Simulation summary

Na2LiO9 (Imm2) by SevenNet-0 (machine-learned potential) (remark: doubtful: it relaxed to a cell whose proportions differ from the given one's by over 8%) -> θ_D^el 246.0 K
Si3SnO6 (R-3m) by r²SCAN -> θ_D^el 643.2 K